First-principles data

- TiV5 [C2/m], (110) surface, 10.9 Å film: HSEsol calculated bandgap energy 0.00 eV